We ran HSE06 on r2SCAN geometries on an O atom (neighbours Ga at 1.81 Å (which has 3 O), Zn at 1.89 Å (4 O), Zn at 1.97 Å (5 O); 2.59 Å from the defect) at an O vacancy (charge +1; the missing O was bonded to 1 In, 1 Ga and 1 Zn; nearest metals Ga at 1.9 Å, In at 2.1 Å, Zn at 2.7 Å, Zn at 2.8 Å and Zn at 3.4 Å) in reduced-density amorphous InGaZnO4 (ρ = 5.53 g cm⁻³) (remark: not checked against measurements; a learned potential made the glass; it may ionize in a larger cell; this form is never the stable one in HSE06) and found that its contact hyperfine parameter for O-17 is -67.5 MHz, its ¹⁷O hyperfine tensor eigenvalue closest to zero is -56.9 MHz, its principal value of A(¹⁷O) with the second-largest magnitude is -57.5 MHz and its ¹⁷O hyperfine coupling A_zz (largest-magnitude principal value) is -88.3 MHz.